Calculated properties

We ran DFT-HSE06 on SrAsO3 (C2/m, No. 12) and found that its crystal density is 5.773 g cm⁻³, its mean distance to the closest neighbouring atom is 2.023 Å, its lattice parameter along the a axis is 9.610 Å, its lattice parameter b is 5.545 Å, its c is 5.575 Å and its angle between the a and c axes of the conventional cell is 125.4 deg. When Rh4Y3CeP4 (C2, No. 5) is calculated with DFT-r2SCAN, the crystal density is 6.995 g cm⁻³, the mean distance to the closest neighbouring atom is 2.554 Å, the lattice parameter along the a axis is 5.594 Å, the lattice parameter b is 14.30 Å, the c is 5.594 Å and the angle between the a and c axes of the conventional cell is 90.20 deg. We ran DFT-r2SCAN on Ga2AuKTe4 (I-4, No. 82) and found that its crystal density is 5.554 g cm⁻³, its mean distance to the closest neighbouring atom is 2.737 Å, its lattice parameter along the a axis is 7.166 Å, its c is 10.32 Å, its average distance from Au to its 4 nearest neighbors is 2.865 Å and its average distance from K to its 4 nearest neighbors is 3.298 Å. We ran DFT-r2SCAN on SnIn2Cd2Sr8Si3 (Fmm2, No. 42) and found that its crystal density is 4.288 g cm⁻³, its mean distance to the closest neighbouring atom is 3.089 Å, its lattice parameter along the a axis is 9.072 Å, its lattice parameter b is 9.600 Å, its c is 24.16 Å and its average distance from Si to its 2 nearest neighbors is 2.761 Å. When AlMoNb2 (Ama2, No. 40) is calculated with DFT-r2SCAN, the crystal density is 7.721 g cm⁻³, the mean distance to the closest neighbouring atom is 2.616 Å, the lattice parameter along the a axis is 5.104 Å, the lattice parameter b is 7.194 Å, the c is 7.233 Å and the average distance from Nb to its 14 nearest neighbors is 2.966 Å. We ran DFT-r2SCAN on TlHg2CsTe2Se2 (C2, No. 5) and found that its crystal density is 6.091 g cm⁻³, its mean distance to the closest neighbouring atom is 2.748 Å, its lattice parameter along the a axis is 11.37 Å, its lattice parameter b is 9.674 Å, its c is 7.202 Å and its angle between the a and c axes of the conventional cell is 127.5 deg. When Ba7SrGe4As8 (P1) is calculated with DFT-r2SCAN, the crystal density is 5.139 g cm⁻³, the mean distance to the closest neighbouring atom is 2.748 Å, the lattice parameter along the a axis is 7.679 Å, the lattice parameter b is 8.735 Å, the c is 9.721 Å and the average distance from Ba to its 7 nearest neighbors is 3.423 Å. When Y4Au6SiGe (Fmm2) is calculated with DFT-r2SCAN, the crystal density is 10.76 g cm⁻³, the mean distance to the closest neighbouring atom is 2.725 Å, the lattice parameter along the a axis is 7.115 Å, the lattice parameter b is 8.872 Å, the c is 16.02 Å and the average distance from Ge to its 3 nearest neighbors is 2.573 Å.